DFT (r2SCAN) predicts that NbPt₃ (I4/mmm, #139) (+2.4% biaxial strain in the (001) plane) has a Fermi-surface average of vF of 4.769 10⁵ m/s, an energy difference ΔE with respect to the unstrained lattice of 17.62 meV per atom and an average in-plane normal stress (+ tensile, − compressive) of 7.645 GPa.
rMS-RPBEl predicts that Ti2Ta2Se7Te (Pm) (-3% biaxial strain in the (001) plane) has an electronic DOS in a window of about ±0.4 eV centered on the Fermi energy of 0.425 states/eV per atom.
DFT (LDA) gives 4Ha-tantalum diselenide an electronic DOS in a window of about ±0.4 eV centered on the Fermi energy of 0.690 states/eV per atom.
DFT-PBEsol predicts that YCu₂Sn₂ (P4/nmm, #129) has an a of 4.308 Å, a lattice parameter c of 10.65 Å, a crystal density of 7.619 g cm⁻³ and a nearest-neighbor distance averaged over all atoms of 2.670 Å.
r2SCANh gives In₃GaTeS₃ (Pm, #6) a computed E_gap of 1.85 eV.
DFT-PBEsol gives Al₄SnSiTe₂ (I4̄, #82) a direction-averaged hole mass mh (harmonic mean) of 0.210 mₑ.
hybrid DFT (HSE06) gives SrCdS₂O₈ (R3̄, #148) (on the lattice of SrMgS2O8) a computed E_gap of 6.86 eV.
MACE-MPA-0 (machine-learned potential) predicts that Ca5BiPO2 (Cm) has a lowest zone-center optical phonon frequency (negative if imaginary) of 65.50 cm^-1.